Task: estimate the r2SCAN shifted to the HSE06 gap + spin-orbit coupling result for As1 Bi1 O4 (Pmn21).
Answer: photon energy at which the direct absorption coefficient reaches 1 μm⁻¹ 3.67 eV, calculated onset energy in excess of the band gap Eg 0.08 eV, photon energy at which the direct absorption coefficient reaches 10 μm⁻¹ 3.92 eV, α_dir(589 nm) 0.00 per μm and ideal solar conversion efficiency of a 0.5 micron thick PV cell without phonon-assisted absorption 0.6 %